Simulation summary

Within GGA-PBE, dhcp Pd (P63/mmc) (+2% biaxial strain in the (0001) plane) is found to have a lattice constant a of 2.834 Å, a lattice constant c of 8.990 Å, a density of 11.30 g/cm³, a mean distance to the nearest neighbour of 2.780 Å, a shortest distance from Pd to its first shell of neighbours of 2.780 Å and a longest distance from Pd to its first shell of neighbours of 2.834 Å. When unstrained Pd (fcc, Fm-3m) is measured, the density is 12.03 g/cm³ (298 K).